When a Li_Cu center in zirconium copper telluride (Zr2CuTe4) [I4_1/amd, tetragonal] (substituted fraction x = 1/4) is calculated with DFT-HSE06 (remark: doubtful: this method may have relaxed the cell to another structure than the given one), the average DOS within approximately ±0.4 eV of the Fermi level is 0.286 states/eV per atom.

We ran r2SCAN+rVV10 on a (110) slab of magnesium platinum palladium germanide (MgPtPdGe) [F-43m, cubic] (d_slab = 6.6 Å) (remark: doubtful) and found that its average DOS within approximately ±0.2 eV of the Fermi level is 0.482 states/eV per atom.

We ran DFT-HSE06 on a Ca_Rb center in rubidium cadmium tin chloride (Rb2CdSnCl6) [R-3, rhombohedral] (substituted fraction x = 1/8) (remark: doubtful) and found that its energy of substitution is 0.1 eV.

When a P_Se center (site 2 of 2) in V2CrS4Se2 [P3m1, trigonal] (substituted fraction x = 1/8) is calculated with rev-vdW-DF2 (remark: doubtful: the moment doesn't fit the electron count, so bands are partly filled on this k-mesh), the calculated energy separation between the highest filled and lowest empty states is 0.000 eV.

When a (110) film of IrNiCuAl (about 8 Å thick, with Pt for the outermost Al) is calculated with DFT-PBEsol, the average nearest-neighbor distance ⟨d_NN⟩ is 2.471 Å, the thickness excluding van der Waals radii is 6.980 Å and the distance from a substituted site to the nearest host atom in the film is 2.506 Å.

We ran r2SCAN+D3(BJ) on a (100) slab of NaCaClBr2 [Cmcm, orthorhombic] (d_slab = 8.2 Å) and found that its E_vac − E_CBM is 2.2 eV.

We ran DFT-PBEsol on a thin film exposing the (010) face of Ti-Co-Ni-Al compound TiCoNi2Al2 (roughly 12 angstroms thick, using the ordered phase's crystallographic axes, outermost aluminum atoms replaced by silicon) and found that its average nearest-neighbor distance ⟨d_NN⟩ is 2.440 Å, its thickness excluding van der Waals radii is 10.18 Å and its distance from a substituted site to the nearest host atom in the film is 2.388 Å.

We ran DFT (LDA) on a (11-20) slab of InGa3N2As2 [R3m, rhombohedral] (d_slab = 7.2 Å) and found that its E_vac − E_CBM is 4.6 eV.